First-principles data

PBE predicts that MoFeP2 [P-3m1] has a density of states within about 0.2 eV of the Fermi level of 0.641 states/eV per atom and a mean Fermi velocity of 2.975 10⁵ m/s.